Calculated properties

[PET-OMat-S (machine-learned potential)] Co2Al3 (I4/mmm): bulk modulus B0 = 145 GPa
[PBEsol] orthorhombic TiMo₂VSi₄ (Pmm2): bulk modulus B0 = 188 GPa
[PET-OMat-S (machine-learned potential)] Sc2N (R-3m): bulk modulus B0 = 93 GPa
[PBEsol] Au3VS2Te2 (Cmm2): bulk modulus B0 = 38 GPa
[HSE06] cubic Sc₄Pd₃PtBi₄ (P4̄3m): bulk modulus B0 = 100 GPa
[MACE-MPA-0 (machine-learned potential)] Nb3Co (Fm-3m): bulk modulus B0 = 218 GPa
[PBEsol] chalcopyrite magnesium silicon phosphide: bulk modulus B0 = 76 GPa
[PBEsol] tetragonal NaBaSb (P4/nmm): bulk modulus B0 = 28 GPa
[PBEsol] tetragonal TaPdGe₂ (P4/nmm): bulk modulus B0 = 169 GPa
[PBEsol] LaPtGa2Al (Imm2): bulk modulus B0 = 100 GPa
[PBEsol] cubic Rb₂SiH₆ (Fm3̄m): bulk modulus B0 = 19 GPa
[HSE06] TiW4 (R-3m): bulk modulus B0 = 279 GPa
[PBEsol] Hf2NbZn (P4/mmm): bulk modulus B0 = 122 GPa
[SevenNet-0 (machine-learned potential)] tetragonal PtAg₂In (I4̄m2) (remark: doubtful: it relaxed to a cell whose proportions differ from the given one's by over 8%): bulk modulus B0 = 117 GPa
[PET-OMat-S (machine-learned potential)] orthorhombic TiNi₅ (Cmmm): bulk modulus B0 = 193 GPa
[MACE-MPA-0 (machine-learned potential)] In3AlAsSb3 (Pm): bulk modulus B0 = 45 GPa